Simulation summary

r²SCAN predicts that an added Nb atom in a-Si3N4 (charge +1 e, most stable site in each amorphous cell, cell-averaged) (remark: this method missed its lab check; a learned potential made the glass; the guest binds to a flaw of the glass in some cells) has a distance from Nb to its nearest neighbor of 2.03 Å.